{"formula": "ε-gallium telluride", "case": "nanosheet, 2L", "xc": "PBE+D3(BJ)", "remark": "doubtful", "electron affinity (EA) [eV]": 3.95}
{"formula": "tetragonal AlSc4N5", "sg": "I4/mmm", "case": "(110) surface plane, 8.8 Å slab", "xc": "r2SCAN", "electron affinity (EA) [eV]": 2.89}
{"formula": "trigonal ZnHgSSe", "sg": "P3m1", "case": "(11-20) surface plane, 10.1 Å slab", "xc": "RPBE", "electron affinity (EA) [eV]": 4.22}
{"formula": "monoclinic hafnium titanate (HfTiO4)", "sg": "P21/m", "case": "(010) surface plane, 7.3 Å slab", "xc": "PBE", "electron affinity (EA) [eV]": 3.93}
{"formula": "orthorhombic Bi2Se3", "sg": "Pnma", "case": "sheet, 2 layers", "xc": "r2SCAN+D3(BJ)", "electron affinity (EA) [eV]": 4.23}
{"formula": "perovskite barium zirconium sulfide", "case": "(100) surface plane, 10.6 Å slab", "xc": "HSE06@PBE", "electron affinity (EA) [eV]": 4.22}
{"formula": "orthorhombic ZnCd2S2Se", "sg": "Imm2", "case": "(010) surface plane, 6.2 Å slab", "xc": "PW91", "electron affinity (EA) [eV]": 4.18}
{"formula": "diamond-cubic germanium", "case": "(001) surface plane, hydrogen-terminated film, 8.6 Å thick", "xc": "PBE", "electron affinity (EA) [eV]": 3.75}
{"formula": "chalcopyrite copper indium diselenide", "case": "(110) surface plane, 8.3 Å slab", "xc": "PBEsol", "electron affinity (EA) [eV]": 4.48, "experiment": "CuInSe2 (I-42d): electron affinity 4.58 eV"}
{"formula": "orthorhombic MoWSe4", "sg": "Pmma", "case": "nanosheet, thickness 1 layer", "xc": "PBE", "electron affinity (EA) [eV]": 3.65}
{"formula": "aluminum nitride (AlN)", "case": "(001) surface slab, roughly 10 Å in thickness, outermost Al sites occupied by In", "xc": "PBE0@PBE", "electron affinity (EA) [eV]": 1.18}
{"formula": "monoclinic Sc2YLaO6", "sg": "Cm", "case": "(010) surface plane, 6.9 Å slab", "xc": "PBEsol", "electron affinity (EA) [eV]": 1.74}
{"formula": "tetrarooseveltite (bismuth arsenate)", "case": "(001) surface plane, 8.7 Å slab", "xc": "LAK", "electron affinity (EA) [eV]": 4.23}
{"formula": "rhombohedral BiTlSeTe", "sg": "R3m", "case": "(11-20) surface plane, 8.7 Å slab", "xc": "optB88-vdW", "electron affinity (EA) [eV]": 3.81}
{"formula": "monoclinic zirconium nitride fluoride (ZrNF)", "sg": "P21/c", "case": "(001) surface plane, 10.6 Å slab", "xc": "PBEsol", "electron affinity (EA) [eV]": 1.47}
{"formula": "tetragonal AgInTe2", "sg": "P-421m", "case": "(100) surface plane, 7.3 Å slab", "xc": "r2SCAN+D3(BJ)", "electron affinity (EA) [eV]": 4.33}